DFT results

| crystal | symmetry | system | theory | remark | result |
|---|---|---|---|---|---|
| rhombohedral LaAlO3 | R-3c, rhombohedral | Si_O | r2SCAN with HSE06 band edges | not converged with the cell's size; r2SCAN misplaces the host's 4f levels; a charge may not be stable; the host's gap may be too narrow | transition level ε(2−/−) measured from the VBM 4.14 eV; transition level ε(2−/−) measured down from the CBM 1.18 eV |
| single Os adatom on the Pd(100) surface | - | - | PBEsol | - | nearest-neighbor Pd distance at the saddle point of the minimum-barrier hop 2.34 angstrom; vertical distance above the clean surface's outermost atom at the saddle of the minimum-barrier hop 1.65 angstrom; Bader charge at the transition state of the lowest-barrier hop 0.22 e; Hirshfeld spin moment (absolute value) of the diffusing adatom at the top of the lowest hopping barrier 2.74 μB |
| complexation equilibrium [Ba(H2O)9]²⁺ + C2H3O2⁻ ⇌ [Ba(C2H3O2)(H2O)8]⁺ + H2O in water | - | ligand, in any protonation state: acetate | LC-ωPBE-D3(BJ)/SMD//B3LYP-D4 with no outer waters | the same calculation in ωB97M-V/SMD missed its lab check; the method's mean absolute error on like measurements is 10.4 log units | log₁₀ K_bind (25 °C) 2.3 |
| the reaction Ru(CH3C(CH)CHC(CH2)CH3)* → Ru* + CH3C(CH)CHC(CH2)CH3* on Ru(10-15) precovered with 13.3 O per nm² | - | 1.35 nm² cell | optB88-vdW//rev-vdW-DF2 | this method puts whole depositions too far uphill; the layer rearranges into a higher form than its reference, and a lower one may exist; the search may have missed a lower arrangement of the layer | reaction energy at infinite separation of the adsorbed species 0.61 eV |
| YF3 (010) | - | ligand transfer F* + HCl → Cl* + HF, which hands Cl to a top Y atom (originally bonded to 8 F), lateral cell area of 1.66 nm² | r2SCAN+rVV10 | not checked against measurements | E_ads of the reactant prior to reaction (more negative = stronger binding) -0.52 eV; ΔE_rxn (separated reactants → separated products) 0.12 eV; reaction energy from the separated reactants to the adsorbed products, before desorption -0.37 eV; energy change on desorption of the gaseous product 0.49 eV |
| reactant adduct in the vapor-phase ligand-exchange step MoCl5 + Al(C2H5)3 → Mo(C2H5)Cl4 + Al(C2H5)2Cl | - | spin-1/2 state | ωB97X-D3(BJ) | - | distance between the Mo and Cl atoms whose bond is broken in the reaction 2.35 angstrom; Mo-Cl MBO (bond broken on reaction) 0.91; distance between the Al and C atoms whose bond is broken in the reaction 1.97 angstrom; Al-C MBO (bond broken on reaction) 1.02; Mo-C bond distance (bond that forms during the reaction) 4.26 angstrom; Mo–C Mayer BO (bond made in the reaction) 0.00 |
| reaction Si2H6* → 2 SiH3* on Si-terminated tetragonal MoSi2(112) precovered with 1.8 C6H6 per nm² | - | simulation cell of 1.65 nm² in the surface plane | optB88-vdW//rev-vdW-DF2 | not checked against measurements; an adsorbed state may be short-lived | reaction energy at infinite separation of the adsorbed species -0.78 eV |
| aqueous conversion of [Ca(SO4)(H2O)7] (square antiprismatic, singlet, ligand bound by 1 sulfuryl O) to [Ca(SO4)(H2O)5] (pentagonal bipyramidal, singlet, ligand bound by 2 sulfuryl O) | - | balanced by liquid water; ligand, in any protonation state: sulfate | ωB97M-V/SMD//B3LYP-D4 with no outer waters | not checked against measurements | standard Gibbs free energy change at 25 °C -12.7 kJ/mol |
| HfN | Fm-3m, cubic | migration of the P interstitial, in its equilibrium configuration P kicks out a host N atom and occupies its site | PBEsol + harmonic transition-state theory on rescaled r2SCAN geometries and vibrations | not checked against measurements; the small cell strains the interstitial, raising its energy; the small cell strains the saddle, raising its energy; most of the impurity would be trapped at vacancies, so a measured diffusivity would be lower | log10 of the diffusion coefficient in m²/s at 100 °C -46.7; log10 of the diffusion coefficient in m²/s at 400 °C -28.7; log10 of the diffusion coefficient in m²/s at 800 °C -20.4; diffusion activation energy Q (from the slope of the Arrhenius plot at 400 °C) 2.98 eV; log₁₀[D₀/(m² s⁻¹)] at 400 °C -6.4 |
| the reaction N2H4* → NH2NH* + H* on Ir(111) precovered with 3.1 acac per nm² | - | 1.61 nm² cell, acac: acetylacetonate | r2SCAN+rVV10//rev-vdW-DF2 | the same calculation in rev-vdW-DF2 missed its lab check on clean surfaces' barriers; the layer rearranges into a lower form than its reference; the layer rearranges into a higher form than its reference, and a lower one may exist; the layer has a lower arrangement that the search missed; the barrier may be too high, as the path starts above the reactants' lowest state; the search may have missed a lower arrangement of the layer | Ea of the reverse step, with the products adsorbed apart as the reference 0.55 eV |
| α-Al2O3 | R-3c, rhombohedral | N_i, spin-polarized, total moment 2 μB at charge state +1 and 1 μB at charge state 0 | HSE06 | the same atoms are lower as another defect; such values missed their lab check | Franck–Condon energy EFC in final charge state +1, from the ground-state geometry of initial charge state 0 1.46 eV; mean number of phonons emitted (Huang–Rhys factor) on relaxing in charge state +1 from the charge 0 geometry 31; effective mode energy in charge state +1, one-dimensional +1/0 configuration coordinate 39 meV; Franck–Condon energy EFC in final charge state 0, from the ground-state geometry of initial charge state +1 1.85 eV; mean number of phonons emitted (Huang–Rhys factor) on relaxing in charge state 0 from the charge +1 geometry 29; effective mode energy in charge state 0, one-dimensional +1/0 configuration coordinate 58 meV |
| H_i close to the Si(111)–Si3N4 boundary | - | depth of 0.6 Å in amorphous Si3N4 from interface 1, 1 N neighbor(s) in charge state +1, 1 Si neighbor(s) in charge state -1 | r2SCAN | one site in one model; one charge is only metastable; its rebonding leaves an atom further out short of a bond; the same calculation in HSE06 missed its lab check | Fermi energy relative to the Si VBM at which charge states +1 and 0 are equally stable 1.15 eV |